In3Al3Se4Te2, 2D sheet
functional: DFT-PBEsol
remark: doubtful
IP: 5.3 eV

Al2PAs (space group R3m), (11-20)-oriented surface, 11.8 Å thick film
functional: DFT-r2SCAN
IP: 5.8 eV

indium aluminum phosphide (InAl2P3) (space group P3m1), (11-20)-oriented surface, 8.0 Å thick film
functional: WC
IP: 5.6 eV

sodium lithium gallium arsenide (Na2LiGaAs2) (space group Cmce), (110)-oriented surface, 13.9 Å thick film
functional: PBE+D3(BJ)
IP: 4.1 eV